Computed values

BaSb<sub>2</sub>O<sub>6</sub> (C2/m)
functional: r²SCAN+D3(BJ)
static dielectric constant: 10.2

YScIn<sub>2</sub>N<sub>4</sub> (P4mm)
functional: PBEsol
remark: doubtful: two programs disagree under PBEsol
static dielectric constant: 94.3

Ra<sub>3</sub>SrTe<sub>4</sub> (Cmmm)
functional: PBEsol
static dielectric constant: 13.0

CsRbOsO4 (I-4)
functional: r2SCAN
static dielectric constant: 4.8

LT-ZrMo<sub>2</sub>O<sub>8</sub>, ε_[001] = -1%, uniaxial
functional: PBEsol
static dielectric constant: 12.3

Ra<sub>4</sub>Sr<sub>2</sub>Se<sub>3</sub>S<sub>3</sub> (C2)
functional: r2SCAN
static dielectric constant: 13.8

RbNaZnS<sub>2</sub> (C2/c)
functional: r2SCAN
static dielectric constant: 9.4

Li<sub>2</sub>CdSiS<sub>2</sub>Te<sub>2</sub> (Fmm2)
functional: PBEsol
remark: doubtful
static dielectric constant: 9.6

β-NaFeO2-type ZnGeN<sub>2</sub>, ε_[100] = -2%, uniaxial
functional: r2SCAN
static dielectric constant: 9.9

K<sub>3</sub>H<sub>2</sub>F (Immm), 3 GPa
functional: PBEsol
static dielectric constant: 5.9

ScAl4As5 (I-4)
functional: r2SCAN
static dielectric constant: 10.9

Be<sub>4</sub>SO<sub>3</sub> (Amm2), (001) in-plane biaxial strain of -2%
functional: r2SCAN
static dielectric constant: 8.7